AlB$_{2}$N$_{2}$P (I$\bar{4}$m2, tetragonal), (100) facet, 5.9 Å thick film / GGA-PBEsol (remark: doubtful: the cells may differ in a second way, such as a distortion that only some of them made, so their differences needn't come from the stated change) / surface energy: 1.08 J/m2
Y$_{5}$ScCu$_{4}$ (P4/mmm, tetragonal), (110) facet, 7.3 Å thick film / r²SCAN / surface energy: 1.16 J/m2
CdHg$_{2}$STe$_{2}$ (Imm2, orthorhombic), (100) facet, 6.7 Å thick film / r²SCAN / surface energy: 0.24 J/m2
Pd8SnSb2 (C2/m), (110) surface, 7.8 Å film / r²SCAN / surface energy: 1.26 J/m2